Simulation summary

Task: estimate the r2SCAN result for ordered ScGa0.5Al0.5 (Fm-3m).
Answer: magnetization M 0.00 μB per atom

Q: What does r2SCAN give for WZnSiN4 (P4122)?
A: The magnetization M is 0.00 μB per atom.

Task: estimate the r2SCAN result for calcium yttrium cobalt carbide (CaY5Co6C6) (P-4m2).
Answer: volume 15.4 Å³/atom

Q: What does HSE06 give for Bi2AcNa2KSe6 (C2/m)?
A: The calculated band gap is 2.68 eV.

Task: estimate the HSE06 result for yttrium copper iron oxide (Y2CuFeO5) (Pmn21).
Answer: calculated minimum direct band gap 2.27 eV, crystallographic density Dx 5.07 g/cm3 and formation energy with respect to competing phases 16 meV/atom

Q: What does r2SCAN give for ZrTi2 (P6/mmm)?
A: The crystallographic density Dx is 5.27 g/cm3, the E_coh is 4.99 eV atom⁻¹ and the DOS at EF is 0.805 per eV per atom.

Task: estimate the r2SCAN result for intermetallic ScCr2Co (R3m).
Answer: crystallographic density Dx 5.96 g/cm3, formation energy with respect to competing phases 104 meV/atom, E_coh 3.98 eV atom⁻¹ and DOS at EF 0.30 per eV per atom

Q: What does r2SCAN give for TlRuO3 (P-31c)?
A: The magnetization M is 0.00 μB per atom.

Task: estimate the r2SCAN+rVV10 result for In2AsN (I4/mcm).
Answer: magnetization M 0.00 μB per atom

Task: estimate the r2SCAN result for strontium vanadium oxide (Sr5V6O18) (C2/m) (remark: the magnetic order is undecided).
Answer: magnetization M 0.00 μB per atom

Task: estimate the r2SCAN result for InGa2AlO6 (R3).
Answer: volume 10.0 Å³/atom

Task: estimate the r2SCAN result for intermetallic Mn7Al19 (P-3m1).
Answer: maximum atomic magnetic moment μ_max 2.87 μ_B, magnetisation μ0M 0.00 T, Fermi-level spin polarization magnitude 0.00 % and E(lowest non-FM order) − E(FM) -15 meV per magnetic atom

Q: What does r2SCAN+rVV10 give for lanthanum yttrium magnesium oxide (LaYMgO4) (Pnma)?
A: The magnetization M is 0.00 μB per atom.

Q: What does r2SCAN give for VGaCd2Cs4Se8 (C2)?
A: The magnetization M is 0.00 μB per atom.

Q: What does r2SCAN give for Tl2PoTe3 (R-3m)?
A: The ΔEf is -0.19 eV atom⁻¹.

Q: What does r2SCAN+U give for CuZnFe4O8 (F-43m)?
A: The magnetization M is 0.00 μB per atom.
When Cu0.5Zn0.5Fe2O4 (alloy, Fd-3m) is measured, the saturation moment per atom is 0.671 μB.

Task: estimate the r2SCAN+rVV10 result for CrSn3P4 (P-1).
Answer: crystallographic density Dx 5.38 g/cm3, formation energy with respect to competing phases 88 meV/atom, E_coh 3.66 eV atom⁻¹ and DOS at EF 0.27 per eV per atom

Task: estimate the PBEsol result for LiV2Mo4N8 (Cmcm).
Answer: ΔEf -0.83 eV atom⁻¹

Q: What does r2SCAN+U give for CuMgO2 (P4/mmm)?
A: The magnetization M is 0.00 μB per atom.

Task: estimate the r2SCAN result for Mn3Si (Pm-3n).
Answer: ΔEf -0.17 eV atom⁻¹
As measured, Mn3Si (Fm-3m) has a formation enthalpy of -136.8 kJ/mol.

Q: What does r2SCAN+rVV10 give for Ni2InSb3 (P2) (no spin)?
A: The crystallographic density Dx is 7.38 g/cm3, the E_coh is 3.63 eV atom⁻¹ and the DOS at EF is 0.39 per eV per atom.

Q: What does r2SCAN+U give for lithium nickel oxide (C2/m) (remark: the magnetic order is undecided)?
A: The maximum atomic magnetic moment μ_max is 1.49 μ_B, the magnetisation μ0M is 0.35 T, the Fermi-level spin polarization magnitude is 100 % and the E(lowest non-FM order) − E(FM) is 2 meV per magnetic atom.

Task: estimate the r2SCAN+rVV10 result for lead titanium selenide (PbTiSe3) (Pnma).
Answer: volume 24.6 Å³/atom

Task: estimate the r2SCAN+rVV10 result for bismuth zinc zirconium oxide (Bi2ZnZrO6) (P21/c).
Answer: ΔEf -2.12 eV atom⁻¹